DFT results

## VBr3 in P-1, no. 2
r2SCAN+U+rVV10 results
formation energy per atom: -1.05 eV/atom
experimental value: VBr3 (R-3): formation enthalpy = -433.5 kJ/mol (298 K)